First-principles data

r2SCAN+rVV10 predicts that a shorted capacitor of tetragonal (P4mm) PbTiO3 (001) between Pt(001) electrodes (17 cation planes thick, ending in TiO2, fcc Pt strained to fit the film, abrupt single-domain model, with Al in place of all the outermost cations at its top interface, polarized toward the top interface, at the interface that the polarization points toward) (remark: not checked against measurements) has an area-normalised count of contacts from film oxygen to electrode platinum of 13.3 per nm², a shortest contact distance between film O and electrode Pt atoms of 2.25 Å, an interatomic distance averaged over O(film)···Pt(electrode) contacts of 2.25 Å, an area-normalised count of contacts from film aluminum to electrode platinum of 26.6 per nm², a shortest contact distance between film Al and electrode Pt atoms of 2.94 Å and an interatomic distance averaged over Al(film)···Pt(electrode) contacts of 2.94 Å.